Computed values

r²SCAN gives Li5SbO5 [C2/m, monoclinic] a ρ_calc of 3.59 g cm⁻³, an E_hull (compound itself excluded from the hull) of 31 meV per atom and a cohesive energy of 4.23 eV per atom.
r²SCAN predicts that Nd4Cd15S21 [P31m, trigonal] (remark: 4f moments left out) has a net spin moment of 0.00 μB per atom.
GGA-PBEsol predicts that the (211) surface of LiNbGa2 [P4/mmm] has an E_vac − EF of 3.93 eV.
r²SCAN predicts that PaHf [P4/mmm, tetragonal] has a V/N of 23.9 Å³ per atom.
r2SCAN, of the electrons alone, at long wavelengths gives NaLi5Zn3Se3S3 [P31m, trigonal] a double refraction of 0.113 and a refraction index of 2.217.
the Boltzmann equation for a metal (r2SCAN, scaled by Ziman's formula, with PBEsol's spin-orbit correction) gives TaMo [Imma] a phonon-limited resistivity at 77 K from the Ziman formula (r2SCAN, including any spin-orbit correction) of 0.99 micro-ohm cm.
r²SCAN gives MgTaC2 [R-3m, rhombohedral] a Fermi velocity (RMS average) of 5.76 10⁵ m/s, an a-axis plasma energy ħω_p of 5.82 eV, an unscreened plasma frequency along b of 5.82 eV and a plasma frequency ωp along c of 3.51 eV.
the bands' velocities (r2SCAN, with PBEsol's spin-orbit correction) predicts that AcZnIn [P63mc, hexagonal] (spin-orbit: if heavy) has a r2SCAN plasma frequency of 1.63 eV.